DFT results

The (121) surface of dihafnium nitride (Hf2N) (Pnnm) was studied in r2SCAN meta-GGA, where its E_vac − E_F equals 3.31 eV.

Within r2SCAN+U, at the ground state's structure, MgGdCsS3 (Cmcm) is found to have an estimated energy separation from the Ce³⁺ 5d state to the conduction band minimum of 0.18 eV.

Within r2SCAN meta-GGA, yttrium pentaborate (YB5O9) (P21/c) is found to have a ΔH_f of -2.83 eV atom⁻¹.

Within r2SCAN meta-GGA, AuGe32Si31 (P-43m) is found to have a calculated density of 4.11 g/cm³, a ΔE vs. competing phases of 39 meV/atom, an E_coh per atom of 4.22 eV atom⁻¹ and a density of states at the Fermi energy of 0.17 per eV per atom.

Ag2S3 (Fdd2) was studied in G₀W₀@r2SCAN (with r2SCAN's spin-orbit coupling added), where its calculated smallest direct gap from G0W0 with spin-orbit coupling equals 2.07 eV and its calculated difference between the direct and fundamental band gaps (G0W0+SOC) equals 0.04 eV.

Within r2SCAN+rVV10, a (10-11)-oriented Ga2Y surface (P6/mmm) is found to have an E_surf of 1.30 J/m^2.

Y2ZnO4 (C2/m) was studied in r2SCAN meta-GGA, where its average volume per atom equals 14.1 Å3/atom.

Within RPBE, a (101)-oriented Ga3BiTe2 surface (I4/mmm) (remark: perhaps lowered by a distortion) is found to have an E_surf of 0.08 J/m^2.

Within r2SCAN meta-GGA, WFe2Ba3O9 (P63/mmc) is found to have an elastic shear modulus of 74 GPa and a Young's modulus of 188 GPa.

Ni2Rh3 (C2/m) was studied in r2SCAN meta-GGA, where its net magnetic moment μ equals 0.68 μ_B/atom.

Interstitial P in Co2AlSi2 (P-3m1) was studied in r2SCAN meta-GGA (remark: with one Al atom pushed out of its site), where its effective volume of one added phosphorus atom equals 6.3 Å^3.

Within r2SCAN meta-GGA, a (010)-oriented Ga7Cu5Dy surface (Imm2) is found to have an E_surf of 1.02 J/m^2.

BiAg3Se4 (P-1) was studied in r2SCAN+rVV10, where its net magnetic moment μ equals 0.00 μ_B/atom.

Within HSE06 hybrid DFT, Ga2Zn2O5 (Pbca) is found to have a calculated band gap of 2.97 eV.

Within r2SCAN+rVV10, IrOsCe4 (C2/c) is found to have a bulk modulus B_0 of 46 GPa.

InBiS (C2/m) was studied in vdW-DF3-opt2, where its net magnetic moment μ equals 0.00 μ_B/atom.

Within r2SCAN+rVV10, a neutral Hg vacancy in BeHg2Te3 (Cc) is found to have a change in net magnetic moment per vacancy of 0.00 μ_B.

Tl3SbO4 (P63) was studied in r2SCAN+rVV10, where its average volume per atom equals 21.3 Å3/atom.

Within DFT (PBEsol), Nb2MnFe3 (P63/mmc) is found to have an average volume per atom of 12.5 Å3/atom.

GaMnRbF6 (Pnma) was studied in HSE06 hybrid DFT, where its calculated band gap equals 4.69 eV.

a (01-12)-oriented CrFe3Zn2O8 surface (R-3m) was studied in r2SCAN+U, where its adsorption energy E_ads of H2O on a surface metal or metalloid cation equals -1.34 eV, its adsorption energy E_ads of CO on a surface metal or metalloid cation equals -0.64 eV and its ΔΔE_ads(CO − H2O) at a metal/metalloid ion site equals 0.69 eV.

Within a learned potential, on slabs that it relaxed and DFT didn't, Zr3ScSb2 (I4mm) is found to have a Wulff-averaged surface energy from slabs optimized by a machine learning interatomic potential without DFT relaxation of 1.52 J/m^2, a surface area share of the dominant form in the equilibrium morphology (slabs relaxed by ML potential, not DFT) of 45.5 %, an equilibrium crystal shape (ECS) flatness (slabs relaxed by ML potential, not DFT) of 1.12, an elongation of the Wulff construction from slabs optimized with a machine learning interatomic potential but not with DFT of 1 and a sphericity Ψ of the Wulff construction from slabs optimized with a machine-learned interatomic potential and not with DFT of 0.94.

Within r2SCAN meta-GGA, the (111) surface of ScIr7 (Fm-3m) is found to have an E_surf of 2.37 J/m^2.

Within r2SCAN meta-GGA, the (0001) surface of KZnAs (P63/mmc) is found to have an E_surf of 0.47 J/m^2.